DFT results

- La4IrCu2Si3HCl (R3m): r²SCAN formation energy -1.02 eV/atom
- Sr5O4(O2) (C2/m, #12): HSEsol formation energy -2.60 eV/atom